compound	space group	functional	result
Na2UTiN4	P2/m	r2SCAN meta-GGA	per-atom electron population of the occupied U(6d) states 2.0; occupied U 6d band center relative to the valence band maximum -3.62 eV; per-atom electron population of the occupied U(5f) states 2.6; occupied U 5f band center relative to the valence band maximum -1.99 eV; per-atom electron population of the occupied Ti(3d) states 2.2; occupied Ti 3d band center relative to the valence band maximum -2.95 eV
Nb₂Mo₄Ge₃C₃	C2/c	r2SCAN meta-GGA	per-atom electron population of the occupied Ge(4p) states 2.7; normalized first moment of the occupied Ge 4p projected density of states about E_F -3.66 eV; per-atom electron population of the occupied C(2p) states 3.1; normalized first moment of the occupied C 2p projected density of states about E_F -5.29 eV